| compound | symmetry | method | remark | electron band mass [m_e] |
|---|---|---|---|---|
| Pt₂Si₂S₃O₃ | Cm, No. 8 | PBEsol | - | 0.74 |
| CsRbAl₂S₄ | C2, No. 5 | PBEsol+D3(BJ)+SOC | - | 0.33 |
| Cs2NaAsBr2Cl4 | I4/mmm | PBEsol | - | 0.48 |
| Mg2ThS4 | Cmmm | r²SCAN | doubtful | 0.36 |
| In₆P₂As₃Sb | Pmm2, No. 25 | mTASK | - | 0.05 |
| Cs₂MgICl₃ | Immm, No. 71 | HSE06 | - | 0.39 |
| LaAuO | P4/nmm, No. 129 | HSE06 | - | 0.19 |
| Mg₂Hg₂SeTe₃ | P-4m2, No. 115 | LDA | - | 0.06 |
| In₂Al₅P₃As₄ | R3m, No. 160 | PBEsol | - | 0.33 |
| CsK₃Au₂Bi₂ | Pm, No. 6 | AM05 | - | 0.25 |
| TlHgInCl₆ | P312, No. 149 | PBEsol | - | 0.64 |
| CsYIn2I6 | R3 | r2SCAN+SOC | doubtful | 2.78 |
| ZnGa2ZrN4 | I-4 | mTASK | - | 0.39 |
| LiCaCl₃ | R3c, No. 161 | PBEsol | - | 0.44 |
| Al2AsSb | P3m1 | LDA | doubtful: the gap is so narrow that the bands may be inverted | 0.09 |
| CsRbK₂ZnP₂ | R3m, No. 160 | r2SCAN+D4 | - | 0.30 |
| Cd₂PbS₂Te | Imm2, No. 44 | WC | - | 0.40 |
| Mg₃PBr₃ | Pm, No. 6 | PBEsol | - | 0.26 |
| Sc₂Se₃ (scandium(III) selenide) | R-3m, No. 166 | r2SCAN+rVV10 | - | 0.63 |
| Pb3Hg3SeTe5 | Pmm2 | PBEsol | - | 0.26 |
| YAgGe₂S₄ | P2/m, No. 10 | r²SCAN | doubtful | 0.66 |
| CsNaPdH₂ | R3m, No. 160 | N12 | - | 0.76 |
| NaLi₅O₆ | Cm, No. 8 | r²SCAN | - | 1.25 |
| Rb₂ThSnS₄ | P2/m, No. 10 | PBEsol | - | 0.81 |